Calculated properties

aminated m-HfO2(001) (3.8 μ-NH2 nm⁻², 3.8 μ-OH nm⁻²), F atom (in C4F5; bonded to C; F-C 1.36 Å) of reacted hexafluorobutadiene (split into C4F5 (on O) and F (on Hf)), areal coverage of 0.95 per square nanometer | r²SCAN ΔSCF on r²SCAN+rVV10 geometries (remark: not checked against measurements; the surface is metastable, as it has a lower form; other products may be lower; less sure, as electrons probably drifted into a level that the hole pulls down) | core-level F 1s binding-energy shift (relative to F bonded to C in gaseous C4F6, F-C 1.35 Å): -2.05 eV | final-state (screening) part of the F 1s shift (relative to F bonded to C in gaseous C4F6, F-C 1.35 Å): -1.12 eV
NH2- and NH-covered beta-phase Si3N4(0001) (6.0 and 6.0 per nm², respectively), F atom (no bond to the surface; accepting 3 H bonds from N) of reacted ClF3 (split into ClF2 (with no bond to the surface) and F (on N)), areal coverage of 0.67 per square nanometer | HSE06 ΔSCF on r²SCAN+rVV10 geometries (remark: not checked against measurements; other products may be lower) | core-level F 1s binding-energy shift (relative to F bonded to Cl in gaseous ClF3, a mean over 3 such atoms): -5.77 eV
pristine Co(0001), F atom (bonded to 3 Co of the surface) of adsorbed atomic F, areal coverage of 1.19 per square nanometer | r²SCAN ΔSCF on r²SCAN+rVV10 geometries (remark: not checked against measurements) | core-level F 1s binding-energy shift (relative to F bonded to H in gaseous HF, after adding the adsorbate-free surface's work function): -5.52 eV | initial-state part of the F 1s shift (relative to F bonded to H in gaseous HF, after adding the adsorbate-free surface's work function): 0.18 eV | final-state (screening) part of the F 1s shift (relative to F bonded to H in gaseous HF, after adding the adsorbate-free surface's work function): -5.70 eV
β-gallium oxide, In–F complex (In_Ga–F_O), charge +1, on the Ga site with 6 O at 1.94 to 2.07 Å and the O site with 3 Ga at 1.84 to 1.94 Å, atom: F with 2 Ga at 1.93 to 2.19 Å and 1 In at 2.23 Å, part of the defect | PBEsol ΔSCF on r²SCAN geometries (remark: such values missed their lab check, which had only other elements) | core-level F 1s binding-energy shift (relative to F on O's site at charge +1): 0.10 eV
pristine W(110), F atom (bonded to 2 W of the surface; one of 2 alike) of reacted CF3 (split into CF (on W) and 2 × F (on W)), areal coverage of 0.88 per square nanometer | RPBE ΔSCF on r²SCAN+rVV10 geometries (remark: not checked against measurements; other products may be lower) | core-level F 1s binding-energy shift (relative to F bonded to H in gaseous HF, after adding the adsorbate-free surface's work function): -5.18 eV
Si(100)-(2×1), with one OH and one H on each dimer, and every OH on the same side of the row, F atom (in a molecule with no bond to the surface; bonded to Cl) of intact adsorbed ClF3, coverage 0.85 per nm² | HSE06 ΔSCF on r²SCAN+rVV10 geometries (remark: not checked against measurements; the surface is metastable, as it has a lower form; at best metastable, as a reacted form is lower; less sure, as electrons probably drifted into a level that the hole pulls down; a charge-transfer final state, so the main line may lie higher) | core-level F 1s binding-energy shift (relative to F bonded to Cl in gaseous ClF3, 1.61 Å from its heavy neighbour): -5.43 eV
α-cristobalite SiO2(101) with 4.9 single silanols per nm², F atom (in ClF2; bonded to Cl; F-Cl 1.64 Å) of reacted ClF3 (split into ClF2HO (with OH from the slab, with no bond to the surface) and F (on Si)), coverage 0.61 per nm² | HSE06 ΔSCF on r²SCAN+rVV10 geometries (remark: not checked against measurements; other products may be lower; less sure, as electrons probably drifted into a level that the hole pulls down) | core-level F 1s binding-energy shift (relative to F bonded to Cl in gaseous ClF3, a mean over 3 such atoms): -0.60 eV
ordered Hf0.5Zr0.5O2 [Pc], F–Al complex (F_O–Al_Hf), polar orthorhombic phase, Hf and Zr in alternate (001) planes, charge -2, on the O site with 2 Hf at 2.04 to 2.13 Å and 1 Zr at 2.17 Å, atom: F with 1 Al at 1.92 Å, 1 Hf at 2.37 Å and 1 Zr at 2.63 Å, part of the defect | r²SCAN ΔSCF (remark: such values missed their lab check, which had only other elements) | core-level F 1s binding-energy shift (relative to F on O's site at charge +1): -1.18 eV | initial-state part of the F 1s shift (relative to F on O's site at charge +1): -1.22 eV | final-state (screening) part of the F 1s shift (relative to F on O's site at charge +1): 0.04 eV
pristine Ta(110), F atom (in F4W; bonded to W) of reacted WF6 (split into F4W (on Ta) and 2 × F (on Ta)), areal coverage of 0.81 per square nanometer | r²SCAN ΔSCF on r²SCAN+rVV10 geometries (remark: not checked against measurements; other products may be lower) | core-level F 1s binding-energy shift (relative to F bonded to W in gaseous WF6, after adding the adsorbate-free surface's work function): -4.14 eV | initial-state part of the F 1s shift (relative to F bonded to W in gaseous WF6, after adding the adsorbate-free surface's work function): -1.30 eV | final-state (screening) part of the F 1s shift (relative to F bonded to W in gaseous WF6, after adding the adsorbate-free surface's work function): -2.84 eV
hydroxylated bixbyite In2O3(111) substrate with 3.4 × 10¹⁴ bridging OH groups/cm², F atom (in F5W; bonded to W; F-W 1.84 Å; one of 2 alike) of the adsorbed product of the step O-H* + WF6 → O-WF5* + HF, areal coverage of 0.56 per square nanometer | r²SCAN ΔSCF on r²SCAN+rVV10 geometries (remark: not checked against measurements; the product may have lower forms; less sure, as electrons probably drifted into a level that the hole pulls down) | core-level F 1s binding-energy shift (relative to F bonded to W in gaseous WF6): -2.75 eV | final-state (screening) part of the F 1s shift (relative to F bonded to W in gaseous WF6): -1.32 eV
hydroxylated MgO(111) surface with 13.1 bridging OH groups per nm², F atom (bonded to 3 Mg of the surface) of reacted WF6 (split into F5OW (with O from the slab, with no bond to the surface) and F (on Mg)), areal coverage of 1.09 per square nanometer | HSE06 ΔSCF on r²SCAN+rVV10 geometries (remark: not checked against measurements; other products may be lower) | core-level F 1s binding-energy shift (relative to F bonded to W in gaseous WF6): -6.07 eV
hydroxylated (0001) surface of hexagonal La2O3 with 10.0 OH groups per nm², F atom (bonded to Mo; accepting an H bond from O; one of 4 alike) of intact adsorbed MoF6, areal coverage of 0.83 per square nanometer | HSE06 ΔSCF on r²SCAN+rVV10 geometries (remark: not checked against measurements; one of several forms of this termination; the surface is metastable, as it has a lower form; a bond of the surface opens; a little less sure, as it converged slowly) | core-level F 1s binding-energy shift (relative to F bonded to Mo in gaseous MoF6): -4.57 eV